crystal  system  functional  ¹¹B Fermi contact term A_iso [MHz]  ¹¹B anisotropic hyperfine constant b (A∥ = a + 2b) [MHz]  e²qQ/h for ¹¹B [MHz]  spin-up minus spin-down electron count in the atom's Voronoi cell [electrons]
hexagonal boron nitride  substitutional carbon on the nitrogen site next to a missing nitrogen atom, at the measured lattice, charge +1, spin 1/2, about Cs symmetry, nucleus: B with 2 N at 1.43 to 1.44 Å and 1 C at 1.51 Å, 1.51 Å from the atom with the most spin  DD-PBE0 on HSE06 geometries  -20.3  -1.77  4.20  0.027